With r²SCAN, we obtain for PdGaF6 (P-1) (at 600 K) a κ$_{L}$,a of 4.5 W/(m·K), a κ$_{lat}$ (b axis) of 3.9 W/(m·K) and a lattice part of the thermal conductivity along c of 5.6 W/(m·K).
With r²SCAN, we obtain for Y$_{2}$SiO$_{4}$(CO$_{3}$) (P$\bar{1}$, triclinic) (at 300 kelvin) a phonon thermal conductivity (κ$_{ph}$) of 4.7 W/(m·K), an isotope-pure lattice thermal conductivity (LTC) of 4.7 W/(m·K), a lattice thermal conductivity at a grain size of 100 nm of 3.4 W/(m·K), a phonon thermal diffusivity D$_{ph}$ of 2.0 mm²/s, a C$_{V}$ of 2.38 MJ/(m³ K) and an anharmonic phonon line width in % of frequency (heat-capacity-weighted average) of 1.5.